Computed values

r²SCAN run on Pb2(CN2)Cl2 (space group #12) finished: r2SCAN Eg w/o SOC = 2.78 eV
r²SCAN run on La3AlTe6 (space group #36) finished: r2SCAN Eg w/o SOC = 1.51 eV
r²SCAN run on LiSbS2 (space group #15) finished: r2SCAN Eg w/o SOC = 0.58 eV
r²SCAN run on LiScBr4 (space group P2/m) finished: r2SCAN Eg w/o SOC = 2.72 eV
r²SCAN run on BaHfS3 (space group #12) finished: r2SCAN Eg w/o SOC = 0.65 eV
r²SCAN run on Tl2WBr8 (space group C2/m) finished: r2SCAN Eg w/o SOC = 0.07 eV
r²SCAN run on RbMgInO3 (space group #63) finished: r2SCAN Eg w/o SOC = 2.58 eV
r²SCAN run on C18H20Cl6N2O2Pt (space group #2) finished: r2SCAN Eg w/o SOC = 2.45 eV